Simulation summary

## Bi2Sb2STe5 (P2/m), +1% biaxial strain in the (001) plane
PBEsol+D3(BJ) results
theoretical band gap: 0.00 eV